According to mTASK, a boron atom occupying a germanium lattice site in hafnium germanate (HfGeO4) (space group C2/c) (1 out of 4) has a total spin magnetic moment of the cell of 1 Bohr magnetons and a largest local magnetic moment (spin contribution) of 0.209 Bohr magnetons.